Calculated properties

HSE06 run on monoclinic Pt3SiGe4 (Pm) finished: ΔH_f = -0.3 eV per atom
SevenNet-l3i5 (machine-learned potential) run on tetragonal FeNi4In5 (P4/mmm) finished: volume per atom = 16 Å³ per atom
rev-vdW-DF2 run on RuBi4Cl2 (I4/m) finished: ΔH_f = -0.4 eV per atom
r2SCAN+rVV10 run on hexagonal AsSb (P6_3/mmc) finished: electronic DOS in a window of about ±0.2 eV centered on the Fermi energy = 0.438 states/eV per atom, mean carrier speed at the Fermi energy = 9.709 10⁵ m/s, ΔE (vs. C2/m phase) = 150.8 meV/atom
HSE06 run on monoclinic ZrTi2Nb6 (C2/m) finished: volume per atom = 18 Å³ per atom
PBEsol run on BaNiPb2 (Cmcm), +0.5% uniaxial strain along [100] finished: volume per atom = 27 Å³ per atom
PBEsol+DMFT run on trigonal Fe2Rh3Ge (P-3m1), keeping the Fe2Co3Ge lattice finished: maximum long-time d-shell magnetic moment in the paramagnetic phase = 2.640 μB, largest unscreened (instantaneous) d-shell local moment = 2.819 μB
r2SCAN+rVV10 run on rhombohedral Ga4N2PSb (R3m), keeping the Al4N2PSb lattice finished: average nearest-neighbor distance = 2.119 Å, mean distance between the Ga site and its first-shell neighbors = 2.044 Å
HSE06 run on tetragonal SrPd2Pb2 (P4/nmm) finished: electronic DOS in a window of about ±0.2 eV centered on the Fermi energy = 0.455 states/eV per atom
HSE06 run on rhombohedral Nb3Mo3SnGe (R3) finished: ΔH_f = -0.3 eV per atom
HSE06 run on monoclinic Sn2CdHgSe4 (P2/m) finished: electronic DOS in a window of about ±0.2 eV centered on the Fermi energy = 0.122 states/eV per atom
r²SCAN run on tetragonal Ti2MnIr2PdAl2 (P-4m2), (001) plane strained biaxially by +2.4% finished: electronic DOS in a window of about ±0.2 eV centered on the Fermi energy = 0.323 states/eV per atom, direction-averaged in-plane stress σ_ip (positive for tension) = 6.263 GPa